compound  symmetry  case  theory  lowest optical phonon at the zone centre (negative if imaginary) [cm⁻¹]
α-mercury sulfide  -  ε_biax = -1.6% in the (11-20) plane  HSE06+D3(BJ)  34.62
SnZrTe4  P3m1, #156  -  r2SCAN+D3(BJ)  16.92
carbon dioxide  P42/mnm, #136  at a pressure of 2 GPa  DFT-LDA  156.9
Sr2As2O2Te3  C2/m, #12  -  SevenNet-l3i5 (machine-learned potential)  43.34
CuNiBa2  R3m, #160  -  SevenNet-0 (machine-learned potential)  37.68
Ag7Ir  Fm-3m, #225  +3% biaxial (001) strain at constant perpendicular cell length  CHGNet 0.3.0 (machine-learned potential)  39.97
AlAuZr  P63/mmc, #194  under uniaxial strain of +3% in the [11-20] direction, other dimensions fixed  DFT (PBEsol)  -44.92
TaW5  Cmmm  -3.6% uniaxial strain along [001], other dimensions held  DFT (PBEsol)  155.7